Calculated properties

| Formula | System | Functional | Remark | Result |
|---|---|---|---|---|
| Si2H6* dissociation to SiH3SiH2* + H* on Cl/Mo(110) with 5.3 Cl atoms/nm² | 1.12 nm² cell | harmonic transition-state theory on rev-vdW-DF2 | this method missed its lab check on clean surfaces' barriers; an adsorbate has partly split; it may split as it lands | log10 of the forward rate constant in s⁻¹ at 200 °C 13.0; log10 of the forward rate constant in s⁻¹ at 300 °C 13.1; log10 of the forward rate constant in s⁻¹ at 400 °C 13.1 |
| *CH3CHI → *CH2CHI + *H over Ru(0001) | - | harmonic transition-state theory on RPBE//rev-vdW-DF2 | a reactant or product has no intact minimum; further bonds break past the saddle | log10 of the forward rate constant in s⁻¹ at 200 °C 13.0; log10 of the forward rate constant in s⁻¹ at 300 °C 13.1; log10 of the forward rate constant in s⁻¹ at 400 °C 13.1 |
| *CH3CH2CH2CH → *CH3CH2CH2C + *H over Rh(211) | - | harmonic transition-state theory on RPBE//rev-vdW-DF2 | - | log10 of the forward rate constant in s⁻¹ at 200 °C 10.5; log10 of the forward rate constant in s⁻¹ at 300 °C 10.8; log10 of the forward rate constant in s⁻¹ at 400 °C 11.1; log10 of the reverse rate coefficient in s⁻¹ per surface site at 300 °C, for unit coverages of the reacting species 8.6 |